Calculated properties

| Formula | Case | Method | Shortest interfacial H–Ru bond, adsorbate H to surface Ru [Å] |
|---|---|---|---|
| atomic H adsorbed on Ru(0001) precovered with 9.8 NH per nm² | 1.02 nm² cell | rev-vdW-DF2 | 1.81 |